Computed values

1. FrGaHP3O10 in C2: r²SCAN shifted to the HSE06 gap optical absorption edge at 1 μm⁻¹ (direct transitions only) 7.72 eV, calculated optical absorption onset relative to E_g 0.96 eV, optical absorption edge at 10 μm⁻¹ (direct transitions only) 8.65 eV, α_direct at λ = 589 nm 0.00 per μm, ideal solar conversion efficiency of a 0.5 micron thick PV cell without phonon-assisted absorption 0.0 %
2. InAsO4 in Pnma: r2SCAN shear modulus μ 44.4 GPa, Young's modulus E 114 GPa, Poisson ratio 0.28, mass per unit volume 5.25 g/cm3, inverse volume compressibility 80.9 GPa, universal anisotropy 0.47
3. FeVO4 in I-4: r²SCAN+U shortest V–O distance 1.70 Å, shortest Fe–O distance 1.86 Å
4. SrNiSn2 in Pnma: r2SCAN Drude plasma frequency 3.56 eV, RMS Fermi velocity 5.57 ×10⁵ m/s, λ × ρ_0 22.6 ×10⁻¹⁶ Ω m², minimum plasma frequency 2.71 eV, ω_p,max 4.71 eV, electrical resistivity times electron mean free path (ρ·λ) for transport along the best axis 13.1 ×10⁻¹⁶ Ω m²
5. C6H4BrCu2N5 in Cc: r²SCAN+rVV10 hole effective mass along the c axis 2.2 m_e, effective mass of holes in the b direction 9.4 m_e, hole effective mass perpendicular to the bc plane 38 m_e
6. CeYPt2 in Amm2: r2SCAN occupation n_5d per Pt atom 8.9, barycentre of the filled part of the Pt 5d band referenced to the Fermi energy -3.48 eV
7. Sc2RhGa in Fm-3m: r2SCAN imaginary part of the dielectric constant due to interband transitions at 3 eV 13, imaginary part of the dielectric constant due to interband transitions at 5 eV 12
8. CaPd2Zn9 in I4_1/amd: r2SCAN R(450 nm) 57 %, R(550 nm) 72 %, R(633 nm) 75 %, R(650 nm) 75 %
9. Mg2ScTaO6 in R3: HSE06 calculated smallest valence-to-conduction band separation at the same k-point 6.25 eV, calculated E_g (with SOC) 6.00 eV, calculated smallest direct gap including spin–orbit coupling (SOC) 6.16 eV
10. ZrNiIrIn in F-43m: r2SCAN DOS at the Fermi level (SOC included) 0.20 per eV per atom
11. Sr3LaPt8 in R3m: r2SCAN R(450 nm) 46 %, R(550 nm) 61 %, R(633 nm) 61 %, R(650 nm) 62 %
12. YMgPd5As2 in P4/mmm: r2SCAN Drude plasma frequency 3.82 eV, RMS Fermi velocity 6.03 ×10⁵ m/s, λ × ρ_0 21.5 ×10⁻¹⁶ Ω m², minimum plasma frequency 3.23 eV, ω_p,max 4.08 eV, electrical resistivity times electron mean free path (ρ·λ) for transport along the best axis 19.3 ×10⁻¹⁶ Ω m²
13. RuBr3Cl in Cmcm: r²SCAN+rVV10 mean atomic volume 26.3 Å^3/atom
14. BaBS3 in P1: r²SCAN+rVV10 mean atomic volume 25.1 Å^3/atom
15. Y2Ga12Al in P4/nbm: r2SCAN mean Bader effective charge Q_B of Y 1.60 e, mean Bader effective charge Q_B of Ga -0.37 e, mean Bader effective charge Q_B of Al 1.27 e
16. Cr2Rh3Ir3 in Pm: r2SCAN shortest Cr–Ir distance 2.64 Å, shortest Cr–Rh distance 2.65 Å